Computed values

HSE predicts that a neutral Sn antisite on the Au site (10-fold site) in tetragonal Au2Cu2Sn [I4mm] (25-atom simulation cell) has a density of states within about 0.4 eV of the Fermi energy of 0.236 states/eV per atom.
r2SCAN+rVV10 gives fcc Fe a density of states within about 0.4 eV of the Fermi energy of 0.852 states/eV per atom, a spin polarization P close to the Fermi level of -69.14 % and a max. atomic spin moment m_s of 2.897 μB. When Fe (Fm-3m) is measured, the ordered moment is 0.7 μB (γ, for Fe, neutron diffraction).